Calculated properties

We ran r2SCAN meta-GGA on O1 Ta1 (Pm-3m) and found that its incompressibility is 283 GPa.
When Al2 Be3 Pt1 (R3m) is calculated with r2SCAN meta-GGA, the incompressibility is 146 GPa.
We ran r2SCAN meta-GGA on Ni1 Ru1 Si4 (P4/mmm) and found that its incompressibility is 171 GPa.
We ran r2SCAN+U on Co1 Cu4 O12 Ta3 (R3) and found that its incompressibility is 192 GPa.
When KInP (C2/m) is calculated with r2SCAN+rVV10, the incompressibility is 32 GPa.
We ran r2SCAN+U on WMoO2(OH)2 (P-1) and found that its incompressibility is 106 GPa.
We ran r2SCAN+rVV10 on Cu1 P1 S1 (Pnma) and found that its incompressibility is 93 GPa.
We ran r2SCAN meta-GGA on Ba2 Nb5 O12 Ti3 (P4mm) and found that its incompressibility is 190 GPa.